DFT results

lithium barium antimonide Li4BaSb2 (R-3m) by PET-OMAD-S (machine-learned potential) → formation energy -0.79 eV/atom
scheelite-type LuVO4 (I41/a), +3% shear strain between [100] and [001] by r²SCAN → mean distance to the nearest neighbour 1.816 Å, shortest distance from V to its first shell of neighbours 1.720 Å, longest distance from V to its first shell of neighbours 1.728 Å
In2NAs (R3m) by GGA-PBEsol → volume 21.2 Å³/atom
intermetallic MnCo2Sn4 (R-3m) by MACE-MPA-0 (machine-learned potential) → volume 18.2 Å³/atom